DFT results

When tetragonal SrAc₂S₂H₄ in I4/mmm, tetragonal is calculated with PBEsol, the calculated Eg is 1.08 eV.
We ran PBEsol on tetragonal SrAlSi in I4₁md, tetragonal and found that its calculated Eg is 0.00 eV. As measured, SrAlSi (phase not stated) has a band gap of 0 eV (a metal, no gap).
When LaCu2Zn2 in I4/mmm (+3% biaxial strain in the (110) plane) is calculated with LDA, the calculated Eg is 0.00 eV.
We ran HSE06 on cubic Sc₃YO in Pm3̄m, cubic (external pressure of 0.5 GPa) and found that its calculated Eg is 0.00 eV.
When orthorhombic PdNiSi₂ in Pmc2₁, orthorhombic is calculated with r²SCAN+SOC, the calculated Eg is 0.00 eV.
We ran r²SCAN+SOC on tetragonal ZrV₅W₂ in I4/mmm, tetragonal and found that its calculated Eg is 0.00 eV.
We ran rVV10 on Sn5GeSi3C in Cm (-3% biaxial strain in the (001) plane) and found that its calculated Eg is 0.00 eV.
We ran HSE06 on CuAu in P6/mmm and found that its calculated Eg is 0.00 eV.